Simulation summary

Formula  Symmetry  Functional  Excess of the least direct gap over the band gap by DD-r2SCANH [eV]
stillwellite-type barium borophosphate  -  DD-r2SCANH with spin-orbit coupling  0.00
LiAlC  Pnma  DD-r2SCANH  0.00
tetragonal SrTiO3  I4/mcm  DD-r2SCANH with spin-orbit coupling  0.00
Li3Cu(C6H4O3N)4·4H2O  No. 1  DD-r2SCANH with spin-orbit coupling  0.02
corundum-type Mg4Ta2O9  -  DD-r2SCANH with spin-orbit coupling  0.00
Zn3Se2S  No. 156  DD-r2SCANH with spin-orbit coupling  0.00
InAlO3  P63/mmc  DD-r2SCANH with spin-orbit coupling  0.32
Si4B4O7N4H2  No. 5  DD-r2SCANH  0.55
YSbCl3  No. 147  DD-r2SCANH with spin-orbit coupling  0.00
TaIrSn  No. 131  DD-r2SCANH with spin-orbit coupling  0.21
ZnAl2As2Te  No. 36  DD-r2SCANH with spin-orbit coupling  0.00
Mo3S8  No. 156  DD-r2SCANH with spin-orbit coupling  0.00
CdSe2O5  No. 15  DD-r2SCANH with spin-orbit coupling  0.10
Ca3Sc4O9  No. 12  DD-r2SCANH  0.18
copper(I) hexafluorophosphate  No. 148  DD-r2SCANH with spin-orbit coupling  0.00
chalcopyrite-type CuPN2  -  DD-r2SCANH with spin-orbit coupling  0.28
Sc3SbS6  No. 147  DD-r2SCANH with spin-orbit coupling  0.37
zinc aluminum telluride  No. 113  DD-r2SCANH with spin-orbit coupling  0.00
Ca6Cd2As2S5  No. 166  DD-r2SCANH with spin-orbit coupling  0.68
MgIn10Se10S6  No. 166  DD-r2SCANH with spin-orbit coupling  0.03
CdBeSe2  No. 122  DD-r2SCANH with spin-orbit coupling  0.00
BaYAgSe3  Cmcm  DD-r2SCANH with spin-orbit coupling  0.31
rubidium fluoride  No. 194  DD-r2SCANH with spin-orbit coupling  0.05
orthorhombic perovskite scandium aluminate  -  DD-r2SCANH  0.15